First-principles data

low-density a-InGaZnO4 (ρ = 5.24 g/cm³), O atom (neighbours Ga at 1.83 Å (which has 4 O), Zn at 1.88 Å (3 O), Zn at 1.90 Å (3 O); 3.28 Å from the defect) at an O vacancy (charge 0; the missing O was bonded to 1 In and 2 Zn; nearest metals In at 1.7 Å, Zn at 1.7 Å, Zn at 2.9 Å, Ga at 3.1 Å and Ga at 3.3 Å)
functional: LAK with a full core hole on r2SCAN geometries
remark: such values missed their lab check; a learned potential made the glass
shift of the onset of the O K-edge absorption (relative to the same atom without the defect): 0.43 eV
shift of the centroid of the O K-edge absorption (relative to the same atom without the defect): 0.07 eV